DFT results

Q: What does DFT (r2SCAN) give for Co diffusion along the Σ17 (410)[001] symmetric tilt grain boundary in fcc Cu (remark: this method missed its lab check; may depend on the cell's width)?
A: The migration barrier of the Co interstitial or interstitialcy (along [1-40]) is 1.25 eV.